compound  symmetry  method  remark  ΔHf [eV per atom]
IrWO4  I41md  optB86b-vdW  doubtful: it includes the strain energy of another functional's geometry  -1.50